DFT results

hexagonal ScPtGa (P$\bar{6}$2m) by r2SCAN meta-GGA → lattice parameter a 7.214 angstrom, c 3.444 angstrom
rhombohedral Mg$_2$NiCu$_3$ (R$\bar{3}$m), Al-on-Mg substitution, 1 in 8 by r2SCAN meta-GGA → lattice parameter a 4.829 angstrom, c 12.07 angstrom, doped-site bond distance d$_{avg}$, averaged over the 16 nearest neighbours 2.858 angstrom, ΔV$_{atom}$/V$_{atom}$ -1.140 %
tetragonal MgCu$_2$SnTe$_4$ (P$\bar{4}$2m), Sb-on-Te substitution, 1 in 16 by r2SCAN meta-GGA → lattice parameter a 6.213 angstrom, c 6.200 angstrom, doped-site bond distance d$_{avg}$, averaged over the 4 nearest neighbours 2.659 angstrom, ΔV$_{atom}$/V$_{atom}$ -0.191 %
monoclinic Cs$_6$Cd$_6$SCl$_{11}$Br$_6$ (C2/m) by r2SCAN meta-GGA → lattice parameter a 15.27 angstrom, unit-cell parameter b 10.63 angstrom, c 12.24 angstrom
A15 Mo$_3$Si, Pb-on-Si substitution, 1 in 8 by r2SCAN meta-GGA → lattice parameter a 4.926 angstrom, doped-site bond distance d$_{avg}$, averaged over the 12 nearest neighbours 2.843 angstrom, ΔV$_{atom}$/V$_{atom}$ 2.213 %
MgAg2Zn (Fm-3m), Ca substituting for Mg, 1 in 8 by r2SCAN meta-GGA → lattice parameter a 6.471 angstrom, doped-site bond distance d$_{avg}$, averaged over the 8 nearest neighbours 2.921 angstrom, ΔV$_{atom}$/V$_{atom}$ 2.312 %
orthorhombic WCrO$_4$ (Cmmm) by r2SCAN meta-GGA (remark: not the ground state) → lattice parameter a 6.457 angstrom, unit-cell parameter b 6.705 angstrom, c 2.913 angstrom, ρ$_{calc}$ 7.894 g/cm3, nearest-neighbor distance averaged over all atoms 1.940 angstrom, minimum interatomic distance 1.904 angstrom
cubic YbHg (Pm$\bar{3}$m), Sc-on-Yb substitution, 1 in 16 by DFT (PBEsol) → lattice parameter a 3.651 angstrom, doped-site bond distance d$_{avg}$, averaged over the 8 nearest neighbours 3.078 angstrom, ΔV$_{atom}$/V$_{atom}$ -1.046 %
monoclinic ZrPtSe$_4$ (C2/m), P-on-Se substitution (next to 3 Pt), 1 in 24 by r²SCAN+D3(BJ) → lattice parameter a 13.81 angstrom, unit-cell parameter b 3.731 angstrom, c 12.36 angstrom, doped-site bond distance d$_{avg}$, averaged over the 3 nearest neighbours 2.395 angstrom, ΔV$_{atom}$/V$_{atom}$ -1.486 %
two-layer pseudowollastonite (CaSiO$_3$), Ta-on-Ca substitution (site 2 of 2), 1 in 6 by HSE06 hybrid DFT → lattice parameter a 11.76 angstrom, unit-cell parameter b 6.714 angstrom, c 10.67 angstrom, doped-site bond distance d$_{avg}$, averaged over the 8 nearest neighbours 2.492 angstrom, ΔV$_{atom}$/V$_{atom}$ -1.149 %
L21 Co$_2$FeSi, Rh-on-Si substitution, 1 in 8 by DFT (PBEsol) → lattice parameter a 5.564 angstrom, doped-site bond distance d$_{avg}$, averaged over the 8 nearest neighbours 2.515 angstrom, ΔV$_{atom}$/V$_{atom}$ 0.760 %
rhombohedral InGeTe (R$\bar{3}$m), Al-on-In substitution, 1 in 8 by r²SCAN+D3(BJ) → lattice parameter a 4.180 angstrom, c 36.64 angstrom, doped-site bond distance d$_{avg}$, averaged over the 4 nearest neighbours 2.613 angstrom, ΔV$_{atom}$/V$_{atom}$ -1.292 %
CsRbTl2I4 (P2/m), Ba substituting for Cs, 1 in 4 by r2SCAN meta-GGA → lattice parameter a 9.170 angstrom, unit-cell parameter b 5.256 angstrom, c 8.646 angstrom, doped-site bond distance d$_{avg}$, averaged over the 6 nearest neighbours 3.488 angstrom, ΔV$_{atom}$/V$_{atom}$ -0.825 %
rhombohedral SmCsSe$_2$ (R$\bar{3}$m) by DFT (PBEsol) → lattice parameter a 4.322 angstrom, c 24.51 angstrom, ρ$_{calc}$ 5.543 g/cm3, nearest-neighbor distance averaged over all atoms 3.087 angstrom, average distance from Cs to its 6 nearest neighbors 3.574 angstrom
trigonal SbS (P$\bar{3}$m1), As-on-Sb substitution (site 2 of 3), 1 in 24 by rVV10 → lattice parameter a 4.057 angstrom, c 22.26 angstrom, doped-site bond distance d$_{avg}$, averaged over the 6 nearest neighbours 2.793 angstrom, ΔV$_{atom}$/V$_{atom}$ 0.210 %
Mg2Rh3Ge2 (R-3m) by r2SCAN meta-GGA → lattice parameter a 4.261 angstrom, c 20.96 angstrom, ρ$_{calc}$ 7.596 g/cm3, nearest-neighbor distance averaged over all atoms 2.575 angstrom, minimum interatomic distance 2.473 angstrom